DFT-HSE06 gives NaPd3Ge2 [Imma] a N(E) within ~0.4 eV of EF of 0.176 states/eV per atom.

DFT-r2SCAN gives MnGaGe [P4/nmm] a N(E) within ~0.4 eV of EF of 0.442 states/eV per atom, a spin polarization near EF of -23.86 % and a largest on-site spin moment of 3.422 μ_B. When it is measured, the ordered moment is 1.66 μB (Cu2Sb type, for Mn, M(I) site).

r²SCAN+rVV10 predicts that Ni at the Zn position in CaZn [R-3m] (1 in 14) has a N(E) within ~0.4 eV of EF of 0.712 states/eV per atom.

r²SCAN+SOC predicts that Zn substituting for Ir in Nb3Ir [Pm-3n] (1 in 8) has a N(E) within ~0.4 eV of EF of 0.717 states/eV per atom.

HSE12s predicts that FeCo3Ni3 [P6_3/m] (remark: doubtful: the cells may be in different spin or electronic states, so their differences needn't come from the stated change) has a N(E) within ~0.4 eV of EF of 0.436 states/eV per atom, a spin polarization near EF of -52.12 % and a largest on-site spin moment of 3.471 μ_B.

DFT-r2SCAN predicts that I at the Te position (4-fold site) in Pd3Te4 [C2/m] (1 in 16) has a N(E) within ~0.4 eV of EF of 0.511 states/eV per atom.

DFT-HSE06 predicts that Na at the Li position in Li2MgIn [Fm-3m] (1 in 16) has a N(E) within ~0.4 eV of EF of 0.266 states/eV per atom.

r²SCAN-L predicts that Pd at the Co position in FeCo2Pt [P4/mmm] (1 in 16) has a N(E) within ~0.4 eV of EF of 0.852 states/eV per atom, a spin polarization near EF of -54.81 %, a net μ_spin per cell of 51.57 μ_B and a largest on-site spin moment of 2.896 μ_B.

DFT-r2SCAN gives a neutral vacancy on the Ti sublattice (12-fold site) in ordered Hf0.5Ti1.5Cu [P4mm] (24-atom cell) a N(E) within ~0.4 eV of EF of 0.853 states/eV per atom.

HISS predicts that LaAg2Al2 [Cmme] has a N(E) within ~0.4 eV of EF of 0.457 states/eV per atom.

DFT-HSE06 gives a neutral vacancy on the Au sublattice in NbMnAu2 [P4/mmm] (32-atom cell) a N(E) within ~0.4 eV of EF of 0.462 states/eV per atom, a net μ_spin per cell of 0.000 μ_B and a largest on-site spin moment of 4.455 μ_B.

DFT-PBEsol gives Pt7Ag5 [Cm] a N(E) within ~0.4 eV of EF of 0.852 states/eV per atom.

DFT-r2SCAN gives Al at the Fe position in MnFe2Co2Ni7 [P4/mmm] (1 in 8) a N(E) within ~0.4 eV of EF of 0.619 states/eV per atom, a spin polarization near EF of -51.53 %, a net μ_spin per cell of 67.73 μ_B and a largest on-site spin moment of 3.621 μ_B.

DFT (LDA) gives the neutral Y self-interstitial in Y8C4Bi [C2/m] (26-atom cell) a N(E) within ~0.4 eV of EF of 0.786 states/eV per atom.

DFT-PBEsol predicts that CrZn7Ir [Imm2] has a N(E) within ~0.4 eV of EF of 0.443 states/eV per atom, a spin polarization near EF of 3.27 %, a largest on-site spin moment of 2.540 μ_B and a ΔH_mix relative to CrIr8 (I4/mmm) and CrZn8 (I4/mmm) of -43.09 meV/atom.

SOGGA predicts that Cr at the Fe position (next to 9 Fe and 3 Ni) in FeCo2Ni [P3m1] (16.7% Cr) has a N(E) within ~0.4 eV of EF of 1.113 states/eV per atom, a spin polarization near EF of -46.21 %, a net μ_spin per cell of 34.93 μ_B and a largest on-site spin moment of 2.462 μ_B.